DFT results

[PBEsol] CsNbWO6 in Imma, +4.5% biaxial strain in the (100) plane, other dimensions held: E(ε) − E(0) = 52.31 meV per atom, mean in-plane normal stress in the tension-positive convention = 11.44 GPa
[PBE] rhombohedral Co1 Rh1 in R-3m: density = 10.50 g cm⁻³, mean distance to the closest neighbouring atom = 2.611 angstrom, lattice parameter a = 2.641 angstrom, c-axis length = 12.72 angstrom, d_min(Rh–any atom) = 2.611 angstrom
[PBEsol] tetragonal cadmium indium selenide (CdIn2Se4) in P-42m, uniaxial [100] strain of -3.6%, laterally clamped: E(ε) − E(0) = 5.977 meV per atom, σ_uniaxial (tensile > 0) = -1.808 GPa
[PBE+D3(BJ)] monoclinic Al1 As2 Ga2 P1 in Pm: reciprocal of the direction-averaged inverse hole effective mass = 0.162 mₑ
[PBEsol] cubic sodium iodide (NaI) in Fm-3m, biaxially strained by +0.5% in the (111) plane: lattice parameter a = 6.416 angstrom, density = 3.770 g cm⁻³, mean distance to the closest neighbouring atom = 3.208 angstrom, shortest I nearest-neighbour distance = 3.208 angstrom, d_max from I to its first coordination shell = 3.208 angstrom, out-of-plane strain normal to (111) = -0.479 % [experimental value: unstrained NaI (Fm-3m): density 3.67 g/cm³ (nominal density); unstrained NaI (rock salt, Fm-3m): a = 6.475 Å]
[r2SCAN+rVV10] 2H-tungsten(IV) selenide, biaxially strained by -2% in the (0001) plane: E(ε) − E(0) = 13.50 meV per atom, mean in-plane normal stress in the tension-positive convention = -5.288 GPa
[PBE] tetragonal In1 N4 Sc2 Y1 in I-4m2: reciprocal of the direction-averaged inverse hole effective mass = 0.405 mₑ, isotropic shear modulus μ (Hill approximation) = 116.9 GPa, aggregate Young's modulus Y (VRH) = 286.4 GPa, single-crystal elastic constant C11 = 304.3 GPa, single-crystal elastic constant C12 = 105.1 GPa
[Stillinger-Weber (force field)] Zn2STe in R3m: cell volume per atom = 24 Å³ per atom